[PBEsol] half-Heusler HfPtGe: E_form = -0.99 eV atom⁻¹
[PBEsol] ordered ZnTe0.5Se0.5 (space group Pmc2_1, no. 26): E_form = -0.51 eV atom⁻¹
[PBEsol] GeSi8C3 (space group P3m1, no. 156), neutral Si vacancy (site 3 of 8), 36 atoms per supercell: largest displacement of a host atom = 0.477 Å
[r2SCAN] TiAl (space group P4/nmm), (100) surface, 8.4 Å film: vacuum work function = 3.81 eV
[revPBE] InGa2Bi3 (space group P3m1), neutral Li interstitial, 24-atom cell, from the pure elements (remark: doubtful: it includes the strain energy of another functional's geometry): defect formation enthalpy ΔHf = -0.38 eV
[r²SCAN+rVV10] Sn2PtS3Se3 (space group Cm), sheet, 1 layer (remark: doubtful): E_vac − E_VBM = 5.94 eV
[GFN1-xTB (tight binding)] NbW2MoSe8 (space group Pmm2, no. 25), neutral Se vacancy (site 1 of 4), 24 atoms per supercell: average DOS within approximately ±0.4 eV of the Fermi level = 0.389 states/eV per atom
[r2SCAN] C (carbon), two-dimensional structure: a-axis lattice constant = 2.456 Å, thickness excluding van der Waals radii = 0.000 Å
[MACE-MPA-0 (machine-learned potential)] YPtZn (space group I4mm, no. 107): incompressibility = 92 GPa
[PBE0@PBE] Rb2CO3 (space group P63/mcm): calculated bandgap = 6.46 eV
[vdW-DF] Al5N3As2 (space group I-4m2, no. 119), (100) surface, 3.5 Å thick layer: calculated minimum direct band gap = 0.379 eV
[PBE] ordered ZrGe0.5Si0.5O4 (space group Cmm2, no. 35), neutral Zr vacancy (site 2 of 2), vs. pure elements, 24 atoms/cell: defect formation enthalpy ΔHf = 14.68 eV
[PBEsol] Ga2AlNP2 (space group Imm2, no. 44), neutral P interstitial, vs. pure elements, 30 atoms/cell: defect formation enthalpy ΔHf = 0.66 eV
[revPBE] WMoS3O, two-dimensional structure (remark: doubtful): E_vac − E_VBM = 5.65 eV
[PET-MAD-S 1.6 (machine-learned potential)] MgGeN2 (magnesium germanium nitride) (space group P3m1, no. 156): volume = 12.0 A^3/atom
[MACE-MPA-0 (machine-learned potential)] bromellite (beryllium oxide), (11-20) surface, 13.5 Å thick layer: E_surf = 1.49 J/m^2
[HSE06@PBE] ordered Hf0.5Zr0.5O2 (space group P-4m2, no. 115), Bi replacing Hf, doped with 25% bismuth: calculated largest eigenvalue gap in the neighborhood of the Fermi level = 3.989 eV, calculated occupied-unoccupied gap = 0.716 eV, net spin magnetization integrated over the cell = 1 Bohr magnetons, largest local magnetic moment (spin contribution) = 0.176 Bohr magnetons
[SevenNet-l3i5 (machine-learned potential)] ZrWN2 (space group P-6m2, no. 187): volume = 13.2 A^3/atom
[LDA] BaAg2TiSe4 (space group I222, no. 23), (001) surface, 8.4 Å thick layer (remark: doubtful: it includes the strain energy of another functional's geometry): E_surf = 0.40 J/m^2
[PBE+D3(BJ)] ordered GaTe0.5S0.5 (space group P-6m2, no. 187) (remark: doubtful): elastic stiffness constant C44 = 12.24 GPa, polycrystalline Poisson's ratio ν (Hill average) = 0.261
[PET-OMat-S (machine-learned potential)] Nb2VSi6 (space group C222, no. 21): volume = 14.2 A^3/atom
[revPBE] TaSTe (space group R3m, no. 160), two-dimensional structure, 2 ML: average DOS within approximately ±0.2 eV of the Fermi level = 0.986 states/eV per atom
[PET-MAD-S 1.6 (machine-learned potential)] Ga5AsSb4 (space group I-4m2): lowest zone-center optical phonon frequency (negative if imaginary) = 49.55 1/cm
[optB88-vdW] ordered PbSe0.125S0.875, two-dimensional structure (remark: doubtful: the cell and its end members may not have kept one structure): alloy formation energy referenced to the corresponding PbSe and PbS sheets = 2.827 meV atom⁻¹